{"formula": "SnSi3O8", "sg": "Immm", "xc": "DFT (LDA)", "remark": "doubtful: it includes the strain energy of another functional's geometry", "E − E(Cmmm ordering) [meV per atom]": 12.39}
{"formula": "ordered Hf0.25Zr0.5Ti0.25N", "sg": "Imma", "case": "Imma order with 46% unlike pairs", "xc": "DFT-r2SCAN", "remark": "doubtful: it includes the strain energy of another functional's geometry", "E − E(Cmmm ordering) [meV per atom]": -16.62}
{"formula": "lanthanum scandium nitride (LaSc3N4)", "sg": "Cmmm", "case": "Imma order with 42% unlike pairs", "xc": "PET-OMAD-S (machine-learned potential)", "E − E(Cmmm ordering) [meV per atom]": -0.637}
{"formula": "W2TeO9", "sg": "Imma", "case": "Imma order with 44% unlike pairs", "xc": "DFT-PBEsol", "remark": "doubtful: it includes the strain energy of another functional's geometry", "E − E(Cmmm ordering) [meV per atom]": -7.752}
{"formula": "ordered Sn0.5Ge0.5O2", "sg": "Immm", "xc": "DFT-PBE", "E − E(Cmmm ordering) [meV per atom]": -1.812}
{"formula": "Y3AlN4", "sg": "Cmmm", "case": "Imma order", "xc": "PW91", "remark": "doubtful: it includes the strain energy of another functional's geometry", "E − E(Cmmm ordering) [meV per atom]": 0.008}
{"formula": "ordered Ge0.75Si0.25O2", "sg": "Immm", "xc": "DFT-PBE", "E − E(Cmmm ordering) [meV per atom]": 3.997}
{"formula": "yttrium indium nitride (YInN2)", "sg": "P4/mmm", "xc": "DFT-PBEsol", "E − E(Cmmm ordering) [meV per atom]": 35.18}